[DFT-PBEsol] rutile titania (space group P4_2/mnm), pressure: 7.5 GPa: enthalpy relative to the P21/c phase = 33.25 meV per atom